DFT results

[DFT (r2SCAN)] amorphous InGaZnO4 of low density (5.24 g/cm³), In atom (bonded to 5 O; 2.73 Å from the defect) at interstitial H (charge +1; as a hydroxyl; nearest metals In at 2.6 Å, In at 2.7 Å, In at 2.7 Å, Zn at 2.7 Å and Zn at 3.6 Å) (remark: such values missed their lab check, which had only other elements; a learned potential made the glass): indium-115 quadrupolar coupling C_Q = 202 MHz, asymmetry parameter of the nuclear quadrupole interaction = 0.61